DFT results

At the rVV10 level, ZrV2S4Se2 [P-3m1] (-0.75% biaxial strain in the (0001) plane) shows a density of states within about 0.2 eV of the Fermi energy of 0.416 states/eV per atom, a spin polarisation of the electronic states near the Fermi level of 75.40 %, a maximum atom-resolved spin moment of 1.092 μ_B, a strain energy E<sub>s</sub> of 0.932 meV per atom and an average in-plane normal stress (+ tensile, − compressive) of -1.041 GPa. At the DFT-r2SCAN level, Be3RuTi4 [Im-3m] (remark: doubtful: it includes the strain energy of another functional's geometry) shows an E<sub>form</sub> of -0.29 eV/atom. According to BEEF-vdW, In3Al2AsSb4 [R3m] (remark: without LO-TO splitting) has a highest optical phonon frequency at Γ of 334 cm⁻¹. At the SOGGA level, V4GaC2As [P-6m2] shows an atomic volume of 11.5 Å^3/atom. According to GAM, GaLiRh<sub>2</sub> [Fm-3m] has an atomic volume of 13.4 Å^3/atom. At the MACE-MPA-0 (machine-learned potential) level, As<sub>4</sub>Ga<sub>7</sub>Sb<sub>3</sub> [R3m] (at 2 gigapascals) shows a lowest ω<sub>opt</sub>(Γ) (< 0 if imaginary) of 26.75 cm⁻¹. At the HSE12s level, In<sub>3</sub>La<sub>4</sub>Ni [Pmm2] shows an atomic volume of 30.6 Å^3/atom. As measured, HgTe (F-43m) has a thermal conductivity of 2 W/(m K) (sphalerite, 300 K). At the PET-MAD-S 1.6+D3(BJ) (machine-learned potential) level, zinc-blende HgTe shows an average κ<sub>L</sub> at 300 K of 1.244 W m-1 K-1 and a direction-averaged lattice contribution to the thermal conductivity at 300 K with every element isotopically pure of 1.247 W m-1 K-1. According to PET-OMat-S (machine-learned potential), PtTa [Cmcm] (remark: without LO-TO splitting) has a highest optical phonon frequency at Γ of 176 cm⁻¹. According to DFT-HSE06, GeSc<sub>3</sub>Te<sub>2</sub> [Immm] has a bulk elastic modulus of 71 GPa. According to DFT-PBEsol, AsBiLu<sub>2</sub> [R-3m] (biaxially strained by -1.2% in the (0001) plane) has a density of states within about 0.2 eV of the Fermi energy of 0.219 states/eV per atom, a mean Fermi speed of 6.790 10⁵ m/s, a strain energy E<sub>s</sub> of 2.571 meV per atom and an average in-plane normal stress (+ tensile, − compressive) of -1.289 GPa. At the DFT-PBEsol level, ZrVSi [P4/nmm] shows a density of states within about 0.2 eV of the Fermi energy of 0.487 states/eV per atom. At the DFT-r2SCAN level, La2AgAuIn2Ga4 [C2] shows an Au–neighbour distance averaged over the 5 closest atoms of 2.647 Å and an Ag–neighbour distance averaged over the 5 closest atoms of 2.646 Å. According to DFT (LDA), AlFeGe [P4/nmm] has an elastic constant C<sub>33</sub> of 301.0 GPa, an elastic constant C<sub>44</sub> of 67.17 GPa, a Poisson's ratio from the Hill-averaged bulk and shear moduli of 0.263, a v<sub>L</sub> (polycrystal) of 6.402 km/s, a speed of sound (shear waves, polycrystal) of 3.630 km/s and a Debye temperature from elastic constants of 504.3 K. At the PET-MAD-S 1.6 (machine-learned potential) level, BrCl<sub>5</sub>Cs<sub>3</sub>Lu [P1] shows an E<sub>form</sub> of -2.43 eV/atom. Measurements on ZnS (phase not stated) find a band gap of 3.6 eV (300 K). At the DFT-HSE06 level, ZnS [P63mc] shows a computed energy gap of 3.41 eV. According to vdW-DF2, InRhZr<sub>4</sub> [P4/mmm] has an E<sub>form</sub> of -0.35 eV/atom. According to DFT-r2SCAN, Cd<sub>5</sub>S<sub>2</sub>SeTe<sub>2</sub> [I-4m2] has a m<sub>e</sub>* of 0.11 mₑ. At the SCC-DFTB (tight binding) level, 2H-Ag (+1.5% shear, axes [11-20] and [0001]) shows a lowest ω<sub>opt</sub>(Γ) (< 0 if imaginary) of 39.36 cm⁻¹. According to DFT-r2SCAN, AgCuGeS<sub>4</sub>Zn [I-4] (+2.25% shear, axes [110] and [001]) has a lowest ω<sub>opt</sub>(Γ) (< 0 if imaginary) of 57.67 cm⁻¹. At the DFT (LDA) level, SrZn2 [Imma] (on the lattice of SrAl2) shows a density of states within about 0.4 eV of the Fermi energy of 0.671 states/eV per atom. According to PBEsol+SOC, FeHf<sub>2</sub>Mo [Fm-3m] has a density of states within about 0.2 eV of the Fermi energy of 1.226 states/eV per atom. According to r2SCAN+D4, Hg<sub>2</sub>SSe<sub>2</sub>TeZn<sub>2</sub> [Pm] has a computed energy gap of 0.21 eV. At the DFT-HSE06 level, MoPt2-type Pt<sub>2</sub>W (at 4 gigapascals) shows a computed energy gap of 0.00 eV. According to PET-OMat-S (machine-learned potential), FeLa<sub>3</sub>Sb [P4mm] has a lowest ω<sub>opt</sub>(Γ) (< 0 if imaginary) of 50.08 cm⁻¹. At the PET-OMAD-S (machine-learned potential) level, NbTa2Mo3 [Amm2] shows a bulk elastic modulus of 211 GPa. According to DFT-HSE06, CaHf<sub>2</sub>O<sub>6</sub>Pb [Imm2] has a computed energy gap of 4.48 eV. At the DFT-HSE06 level, Cd<sub>8</sub>S<sub>2</sub>SeTe<sub>5</sub> [P1] shows a Te–neighbour distance averaged over the 4 closest atoms of 2.835 Å. At the HSE12+SOC level, MgNSr<sub>3</sub> [Pm-3m] shows a computed energy gap of 0.00 eV. According to r2SCAN+rVV10, LiH4WNS4 [I-4] (remark: doubtful: it includes the strain energy of another functional's geometry) has an E<sub>form</sub> of -0.66 eV/atom. According to DFT-r2SCAN, ScIn2AlN4 [R-3m] (+3.6% biaxial strain in the (0001) plane, other dimensions held) has a strain energy E<sub>s</sub> of 43.33 meV per atom and an average in-plane normal stress (+ tensile, − compressive) of 16.18 GPa. At the DFT-PBEsol level, ZrNbSb [I4/mmm] (-2% biaxial strain in the (100) plane) (remark: without LO-TO splitting) shows a highest optical phonon frequency at Γ of 250 cm⁻¹.